{"formula": "wurtzite GaN", "sg": "P63mc", "case": "Al on Ga's site next to F on N's site, charge +1, spin 1/2, about Cs symmetry, nucleus: Ga with 3 N at 1.89 to 1.91 Å, 3.4 Å from the atom with the most spin, mean of 2 alike", "xc": "r²SCAN on HSE06 geometries", "remark": "this charge is never the stable one", "nuclear quadrupole coupling constant (NQCC) of gallium-69 [MHz]": 79.5, "local spin population from Voronoi analysis [electrons]": 0.053}
{"formula": "monoclinic Ga2O3", "case": "C–Mg defect pair (C_O–Mg_Ga), charge +2, spin 1/2, on the O site with 3 Ga at a mean 1.91 Å and the Ga site with 6 O at a mean 2.00 Å, about C1 symmetry, nucleus: Ga with 4 O at 1.79 to 1.94 Å, 2.67 Å from the atom with the most spin", "xc": "r²SCAN on HSE06 geometries", "nuclear quadrupole coupling constant (NQCC) of gallium-69 [MHz]": 36.8, "local spin population from Voronoi analysis [electrons]": 0.008}